LDA gives Sn3TeSe5 (P3m1, No. 156) a density of states N(E) averaged over approximately E_F ± 0.2 eV of 0.243 states/eV per atom.
AM05 gives hcp Ag (P63/mmc) (-0.75% biaxial strain in the (0001) plane) a density of states N(E) averaged over approximately E_F ± 0.2 eV of 0.292 states/eV per atom and an average electron speed at the Fermi level of 13.18 10⁵ m/s.
r²SCAN gives Pb5C2Ge3 (I-4m2) a density of states N(E) averaged over approximately E_F ± 0.2 eV of 0.164 states/eV per atom.
LDA predicts that Y3TiO6 (P-62m, No. 189) has a density of states N(E) averaged over approximately E_F ± 0.2 eV of 0.474 states/eV per atom, a DOS spin polarization near E_F of 66.28 % and a maximum site-projected spin moment of 0.641 μB.
LDA predicts that Ge3Sn (C2/m, No. 12) (+3% shear strain between [001] and [010]) has a density of states N(E) averaged over approximately E_F ± 0.2 eV of 0.088 states/eV per atom.
AM05 predicts that Mn2NiCo (C2/m, No. 12) (at 7.5 GPa) has a density of states N(E) averaged over approximately E_F ± 0.2 eV of 1.562 states/eV per atom and an average electron speed at the Fermi level of 2.552 10⁵ m/s.
PBEsol gives MnCo7 (P4/mmm, No. 123) (+1.5% uniaxial strain along [100]) a density of states N(E) averaged over approximately E_F ± 0.2 eV of 1.498 states/eV per atom, a DOS spin polarization near E_F of -20.69 %, a maximum site-projected spin moment of 1.655 μB, an E_strain of 1.375 meV atom⁻¹ and a uniaxial stress σ (positive in tension) of 2.896 GPa.
LAK gives AgAuSSe (R3m, No. 160) a density of states N(E) averaged over approximately E_F ± 0.2 eV of 0.809 states/eV per atom and an average electron speed at the Fermi level of 4.585 10⁵ m/s.
SCAN predicts that Ir has a density of states N(E) averaged over approximately E_F ± 0.2 eV of 0.767 states/eV per atom and an average electron speed at the Fermi level of 9.028 10⁵ m/s.
PBEsol predicts that Au2Pt (P6_3/mmc, No. 194) has a density of states N(E) averaged over approximately E_F ± 0.2 eV of 0.503 states/eV per atom.
SCAN gives PbCdS2 (P-6m2, No. 187) (on the lattice of PbCdSe2) (remark: doubtful: a control may not isolate what it is meant to, or may not be quite as described) a density of states N(E) averaged over approximately E_F ± 0.2 eV of 0.365 states/eV per atom.
PBE gives ZrTiN2 (R-3m) a density of states N(E) averaged over approximately E_F ± 0.2 eV of 0.381 states/eV per atom.